Calculated properties

r2SCAN predicts that tetragonal ScMg6Ag [P4/mmm] has a 3d-projected electron count per Sc site in the occupied bands of 2.3, a centroid of the occupied Sc 3d PDOS (EF = 0) of -0.96 eV, a 4d-projected electron count per Ag site in the occupied bands of 9.9 and a centroid of the occupied Ag 4d PDOS (EF = 0) of -5.24 eV.

r2SCAN gives monoclinic CuScSnSe3 [P21/m] a 4p-projected electron count per Se site in the occupied bands of 4.7 and a barycentre of the filled part of the Se 4p band referenced to the valence band edge Ev of -3.09 eV.

r²SCAN+rVV10 predicts that monoclinic Li2LaYTe4 [P2/m] has a 5p-projected electron count per Te site in the occupied bands of 4.8 and a barycentre of the filled part of the Te 5p band referenced to the valence band edge Ev of -1.82 eV.

r2SCAN gives cubic YPt4Au [F-43m] a 4d-projected electron count per Y site in the occupied bands of 2.1, a centroid of the occupied Y 4d PDOS (EF = 0) of -2.94 eV, a 5d-projected electron count per Pt site in the occupied bands of 9.0, a centroid of the occupied Pt 5d PDOS (EF = 0) of -3.18 eV, a 5d-projected electron count per Au site in the occupied bands of 9.7 and a centroid of the occupied Au 5d PDOS (EF = 0) of -3.72 eV.

r2SCAN predicts that orthorhombic KVO2(IO3)2·H2O [P212121] has a 3p-projected electron count per K site in the occupied bands of 6.0, a barycentre of the filled part of the K 3p band referenced to the valence band edge Ev of -10.72 eV, a 3d-projected electron count per V site in the occupied bands of 3.0, a barycentre of the filled part of the V 3d band referenced to the valence band edge Ev of -2.70 eV, a 1s-projected electron count per H site in the occupied bands of 0.4 and a barycentre of the filled part of the H 1s band referenced to the valence band edge Ev of -6.67 eV.

r2SCAN predicts that CaLaRh2Ga4 [Amm2] has a 5d-projected electron count per La site in the occupied bands of 2.2, a centroid of the occupied La 5d PDOS (EF = 0) of -2.77 eV, a 4f-projected electron count per La site in the occupied bands of 0.2, a centroid of the occupied La 4f PDOS (EF = 0) of -1.76 eV, a 4d-projected electron count per Rh site in the occupied bands of 8.4 and a centroid of the occupied Rh 4d PDOS (EF = 0) of -2.61 eV.

r2SCAN predicts that Kurrol's salt (NaPO3) [P21/c] has a 3p-projected electron count per P site in the occupied bands of 1.2, a barycentre of the filled part of the P 3p band referenced to the valence band edge Ev of -5.20 eV, a 2p-projected electron count per O site in the occupied bands of 5.0 and a barycentre of the filled part of the O 2p band referenced to the valence band edge Ev of -2.43 eV.

r²SCAN+rVV10 predicts that SrSb2S4 [P21/c] has a 5s-projected electron count per Sb site in the occupied bands of 1.8, a barycentre of the filled part of the Sb 5s band referenced to the valence band edge Ev of -8.25 eV, a 5p-projected electron count per Sb site in the occupied bands of 2.4, a 3p-projected electron count per S site in the occupied bands of 4.8 and a barycentre of the filled part of the S 3p band referenced to the valence band edge Ev of -2.52 eV.

r2SCAN predicts that SrCu3Sn2 [C2/m] has a 3d-projected electron count per Cu site in the occupied bands of 9.8, a centroid of the occupied Cu 3d PDOS (EF = 0) of -3.16 eV, a 5s-projected electron count per Sn site in the occupied bands of 1.6, a centroid of the occupied Sn 5s PDOS (EF = 0) of -7.54 eV, a 5p-projected electron count per Sn site in the occupied bands of 3.5 and a centroid of the occupied Sn 5p PDOS (EF = 0) of -2.69 eV.

r²SCAN+rVV10 predicts that orthorhombic Sb7O6F9 [Aem2] has a 5s-projected electron count per Sb site in the occupied bands of 1.6, a barycentre of the filled part of the Sb 5s band referenced to the valence band edge Ev of -5.87 eV, a 5p-projected electron count per Sb site in the occupied bands of 1.4, a barycentre of the filled part of the Sb 5p band referenced to the valence band edge Ev of -3.90 eV, a 2p-projected electron count per O site in the occupied bands of 5.0 and a barycentre of the filled part of the O 2p band referenced to the valence band edge Ev of -3.08 eV.

r2SCAN gives orthorhombic MoCrNiIr [Pmmm] a 5d-projected electron count per Ir site in the occupied bands of 7.9 and a centroid of the occupied Ir 5d PDOS (EF = 0) of -3.72 eV.

r2SCAN gives tetragonal Sr2Mg5Ga3 [P-4m2] a 4s-projected electron count per Ga site in the occupied bands of 1.4, a centroid of the occupied Ga 4s PDOS (EF = 0) of -6.19 eV, a 4p-projected electron count per Ga site in the occupied bands of 2.9 and a centroid of the occupied Ga 4p PDOS (EF = 0) of -2.22 eV.

r2SCAN gives orthorhombic TlBF4 [Pnma] a 2p-projected electron count per F site in the occupied bands of 5.5 and a barycentre of the filled part of the F 2p band referenced to the valence band edge Ev of -3.17 eV.

r2SCAN predicts that tetragonal EuYRh2B2N2 [P4mm] has a 5d-projected electron count per Eu site in the occupied bands of 1.4, a centroid of the occupied Eu 5d PDOS (EF = 0) of -3.73 eV, a 4f-projected electron count per Eu site in the occupied bands of 6.6, a centroid of the occupied Eu 4f PDOS (EF = 0) of -0.41 eV, a 4d-projected electron count per Y site in the occupied bands of 1.5 and a centroid of the occupied Y 4d PDOS (EF = 0) of -3.53 eV.

r2SCAN gives HfAuZn11 [C2/m] a 5d-projected electron count per Hf site in the occupied bands of 3.9, a centroid of the occupied Hf 5d PDOS (EF = 0) of -2.04 eV, a 5d-projected electron count per Au site in the occupied bands of 9.7, a centroid of the occupied Au 5d PDOS (EF = 0) of -5.77 eV, a 3d-projected electron count per Zn site in the occupied bands of 10 and a centroid of the occupied Zn 3d PDOS (EF = 0) of -7.90 eV.

r2SCAN gives orthorhombic PtSnS [Pca21] a 3p-projected electron count per S site in the occupied bands of 4.6 and a barycentre of the filled part of the S 3p band referenced to the valence band edge Ev of -3.69 eV.

r2SCAN gives Ca2Pt3In5 [Cmc21] a 5d-projected electron count per Pt site in the occupied bands of 9.1, a centroid of the occupied Pt 5d PDOS (EF = 0) of -3.28 eV, a 5s-projected electron count per In site in the occupied bands of 1.2, a centroid of the occupied In 5s PDOS (EF = 0) of -5.75 eV, a 5p-projected electron count per In site in the occupied bands of 2.2 and a centroid of the occupied In 5p PDOS (EF = 0) of -3.15 eV.

r²SCAN+rVV10 gives triclinic C10H9N3O4 [P-1] a 2p-projected electron count per C site in the occupied bands of 2.6, a barycentre of the filled part of the C 2p band referenced to the valence band edge Ev of -4.54 eV, a 1s-projected electron count per H site in the occupied bands of 0.6, a barycentre of the filled part of the H 1s band referenced to the valence band edge Ev of -6.37 eV, a 2p-projected electron count per O site in the occupied bands of 4.5 and a barycentre of the filled part of the O 2p band referenced to the valence band edge Ev of -2.83 eV.

r2SCAN predicts that K3LiZn2F9 [P-3m1] has a 3p-projected electron count per K site in the occupied bands of 6.0, a centroid of the occupied K 3p PDOS (EF = 0) of -9.90 eV, a 3d-projected electron count per Zn site in the occupied bands of 9.8, a centroid of the occupied Zn 3d PDOS (EF = 0) of -4.07 eV, a 2p-projected electron count per F site in the occupied bands of 5.8 and a centroid of the occupied F 2p PDOS (EF = 0) of -1.99 eV.

r2SCAN gives tetragonal ScHfSb [I4/mmm] a 3d-projected electron count per Sc site in the occupied bands of 1.9, a centroid of the occupied Sc 3d PDOS (EF = 0) of -1.68 eV, a 5d-projected electron count per Hf site in the occupied bands of 3.2, a centroid of the occupied Hf 5d PDOS (EF = 0) of -1.74 eV, a 5s-projected electron count per Sb site in the occupied bands of 1.5 and a centroid of the occupied Sb 5s PDOS (EF = 0) of -10.24 eV.

r²SCAN+rVV10 predicts that cubic Fr2RbSbBr6 [Fm-3m] has a 4p-projected electron count per Rb site in the occupied bands of 6.0, a barycentre of the filled part of the Rb 4p band referenced to the valence band edge Ev of -9.85 eV, a 5s-projected electron count per Sb site in the occupied bands of 2.0, a barycentre of the filled part of the Sb 5s band referenced to the valence band edge Ev of -7.32 eV, a 5p-projected electron count per Sb site in the occupied bands of 2.1 and a 4p-projected electron count per Br site in the occupied bands of 5.6.

r²SCAN+rVV10 predicts that cubic Ba2AuBi [Fm-3m] has a 6p-projected electron count per Bi site in the occupied bands of 4.8 and a barycentre of the filled part of the Bi 6p band referenced to the valence band edge Ev of -1.14 eV.

r2SCAN predicts that monoclinic V8Al3 [C2/m] has a 3d-projected electron count per V site in the occupied bands of 4.0, a centroid of the occupied V 3d PDOS (EF = 0) of -1.49 eV, a 3p-projected electron count per Al site in the occupied bands of 2.5 and a centroid of the occupied Al 3p PDOS (EF = 0) of -3.32 eV.

r2SCAN predicts that cubic Ta4Co2C [Fd-3m] has a 5d-projected electron count per Ta site in the occupied bands of 4.0, a centroid of the occupied Ta 5d PDOS (EF = 0) of -2.68 eV, a 3d-projected electron count per Co site in the occupied bands of 7.7, a centroid of the occupied Co 3d PDOS (EF = 0) of -2.33 eV, a 2p-projected electron count per C site in the occupied bands of 3.4 and a centroid of the occupied C 2p PDOS (EF = 0) of -4.56 eV.

r2SCAN predicts that TlBa2TaO6 [I4/m] has a 5d-projected electron count per Ta site in the occupied bands of 2.4, a barycentre of the filled part of the Ta 5d band referenced to the valence band edge Ev of -3.16 eV, a 2p-projected electron count per O site in the occupied bands of 5.1 and a barycentre of the filled part of the O 2p band referenced to the valence band edge Ev of -1.69 eV.

r2SCAN gives hexagonal GdCuAl [P-62m] a 5d-projected electron count per Gd site in the occupied bands of 2.3, a centroid of the occupied Gd 5d PDOS (EF = 0) of -2.14 eV, a 4f-projected electron count per Gd site in the occupied bands of 7.0, a centroid of the occupied Gd 4f PDOS (EF = 0) of -5.14 eV, a 3d-projected electron count per Cu site in the occupied bands of 9.7 and a centroid of the occupied Cu 3d PDOS (EF = 0) of -3.40 eV.

r2SCAN predicts that tetragonal Pt2PdIn [I-4m2] has a 5d-projected electron count per Pt site in the occupied bands of 9.1, a centroid of the occupied Pt 5d PDOS (EF = 0) of -2.87 eV, a 4d-projected electron count per Pd site in the occupied bands of 9.3, a centroid of the occupied Pd 4d PDOS (EF = 0) of -2.78 eV, a 5s-projected electron count per In site in the occupied bands of 1.1 and a centroid of the occupied In 5s PDOS (EF = 0) of -6.58 eV.

r²SCAN+U predicts that lukechangite Na3Ce2(CO3)4F has a 2p-projected electron count per O site in the occupied bands of 4.7, a barycentre of the filled part of the O 2p band referenced to the valence band edge Ev of -5.12 eV, a 2p-projected electron count per F site in the occupied bands of 5.6 and a barycentre of the filled part of the F 2p band referenced to the valence band edge Ev of -5.19 eV.

r2SCAN predicts that orthorhombic LaPdCu2 [Cmcm] has a 3d-projected electron count per Cu site in the occupied bands of 9.7 and a centroid of the occupied Cu 3d PDOS (EF = 0) of -2.83 eV.

r2SCAN gives rhombohedral CoNi2CuAl4 [R-3m] a 3p-projected electron count per Al site in the occupied bands of 2.4 and a centroid of the occupied Al 3p PDOS (EF = 0) of -4.59 eV.

r2SCAN gives hexagonal Ca3IrN3 [P63/m] a 5d-projected electron count per Ir site in the occupied bands of 7.2, a centroid of the occupied Ir 5d PDOS (EF = 0) of -4.20 eV, a 2p-projected electron count per N site in the occupied bands of 4.5 and a centroid of the occupied N 2p PDOS (EF = 0) of -3.67 eV.

r2SCAN gives trigonal La2O2(CN2) [P-3m1] a 5d-projected electron count per La site in the occupied bands of 1.2, a barycentre of the filled part of the La 5d band referenced to the valence band edge Ev of -2.31 eV, a 4f-projected electron count per La site in the occupied bands of 0.2, a barycentre of the filled part of the La 4f band referenced to the valence band edge Ev of -1.35 eV, a 2p-projected electron count per C site in the occupied bands of 1.9 and a barycentre of the filled part of the C 2p band referenced to the valence band edge Ev of -4.30 eV.